First-principles data

W3GeSi5, (110) film, about 9 Å thick, with Pd for the outermost Ge | DFT (r2SCAN) | calculated VBM–CBM gap: 0.00 eV
β-cristobalite-type germanium(IV) oxide (I$\bar{4}$2d) | PBE0@PBE | calculated VBM–CBM gap: 6.49 eV [measured: GeO2 (amorphous): optical gap 5.63 eV]
tetragonal Hf$_3$Ru$_2$Pd (101) surface (P4/mmm), 12.1 Å thick | hybrid DFT (HSE06) | calculated VBM–CBM gap: 0.00 eV
BaGaAlTe$_4$, (100) slab, thickness: approx. 8 Å, indexing: ordered cell, substitution: S for outermost Te | hybrid DFT (HSE06) | calculated VBM–CBM gap: 3.03 eV
tetragonal MgCuAgGeO$_4$ (I$\bar{4}$) | TASK | calculated VBM–CBM gap: 0.00 eV
rhombohedral ScHCl (R$\bar{3}$m), freestanding sheet, N = 3 layers | DFT (LDA) | calculated VBM–CBM gap: 0.00 eV
SnGeC8 (Cm) | DFT-PBEsol | calculated VBM–CBM gap: 0.00 eV
Ti3Pt2Ni (P21/m) | hybrid DFT (HSE06) | calculated VBM–CBM gap: 0.00 eV
tetragonal V$_7$Co (100) surface (I4/mmm), 8.2 Å thick | HSE12s | calculated VBM–CBM gap: 0.00 eV
Sc3NiZn2 (P2/m) | vdW-DF-cx | calculated VBM–CBM gap: 0.00 eV
CdHgZnSe3 (Cm) | hybrid DFT (HSE06) | calculated VBM–CBM gap: 1.04 eV
monoclinic PbGeAs$_4$Te$_8$ (Cm) | hybrid DFT (HSE06) (remark: doubtful: the gap is so narrow that the bands may be crossed or inverted) | calculated VBM–CBM gap: 0.04 eV
tetragonal Mg$_2$ZnN$_2$ (110) surface (I4/mmm), 8.8 Å thick | hybrid DFT (HSE06) | calculated VBM–CBM gap: 1.82 eV
CaYCu2Ge2 (P-3m1), (11-20) surface, 8.4 Å film | WC | calculated VBM–CBM gap: 0.00 eV
cubic Rh$_3$Ga (111) surface (Pm$\bar{3}$m), 13.1 Å thick | PBEsol+DMFT | calculated VBM–CBM gap: 0.00 eV
MgTiCuIn, (110) slab, ~11 Å thick, outermost In replaced by Sn | HSEsol | calculated VBM–CBM gap: 0.00 eV